| Formula | System | Theory | Remark | Shortest pseudocubic lattice parameter [Å] | Intermediate pseudocubic lattice parameter [Å] | Longest pseudocubic axis [Å] |
|---|---|---|---|---|---|---|
| vacancy-compensated Pr-doped HfO2 (monoclinic, P21/c) with 18.8% Pr on cation sites and 4.69% vacancies on O sites | stress-free, one quasi-random Hf26Pr6O61 cell | HSE06 hybrid DFT | not checked against measurements | 5.227 | 5.257 | 5.358 |
| antipolar o-HfO2 (Pbca) with Ti substituted at 12.5% of the cation sites | clamped to the polar phase's (111) plane at +2% biaxial strain, in its own lowest orientation, one quasi-random Hf28Ti4O64 cell | r2SCAN meta-GGA | not checked against measurements | 5.017 | 5.073 | 5.255 |
| Nd-substituted polar orthorhombic ZrO2 with Nd on 6.25% of cation sites and 1.56% of the O sites vacant to compensate it | clamped to the polar phase's (001) plane at 0% biaxial strain, in its own lowest orientation, one quasi-random Zr30Nd2O63 cell | r2SCAN+rVV10 | not checked against measurements | 5.083 | 5.122 | 5.295 |
| In-doped antipolar orthorhombic Pbca ZrO2 with 6.25% In on the cation sites and 1.56% charge-compensating O vacancies on the O sites | clamped to the polar phase's (111) plane at -2% biaxial strain, in its own lowest orientation, one quasi-random Zr30In2O63 cell | DFT-LDA | not checked against measurements | 4.967 | 5.018 | 5.170 |
| Sr-substituted polar orthorhombic Hf0.5Zr0.5O2 with Sr on 6.25% of cation sites and 3.12% of the O sites vacant to compensate it | clamped to the polar phase's (111) plane at +2% biaxial strain, in its own lowest orientation, one quasi-random Hf15Zr15Sr2O62 cell | GGA-PBEsol | not checked against measurements; the best-oriented polar phase is strongly distorted | 5.103 | 5.133 | 5.254 |
| tetragonal (P42/nmc) ZrO2 with Zn on 6.25% of the cation sites and Mo on 6.25% of the cation sites | stress-free, one quasi-random Zr28Zn2Mo2O64 cell | DFT-LDA | not checked against measurements; the tetragonal cell is distorted, and is tetragonal only on average | 5.030 | 5.051 | 5.132 |
| polar orthorhombic (Pca21) Hf0.5Zr0.5O2 with Be on 3.12% of the cation sites and compensating vacancies on 1.56% of the O sites | clamped to the polar phase's (111) plane at -2% biaxial strain, in its own lowest orientation, one quasi-random Zr16Hf15BeO63 cell | DFT-LDA | not checked against measurements | 4.959 | 4.990 | 5.157 |
| P21/c Hf0.5Zr0.5O2 co-doped with 6.25% Gd and 3.12% Si on the cation sublattice, charge-compensated by vacancies on 1.56% of O sites | stress-free, one quasi-random Zr15Hf14Gd2SiO63 cell | HSE06 hybrid DFT | not checked against measurements | 5.175 | 5.194 | 5.348 |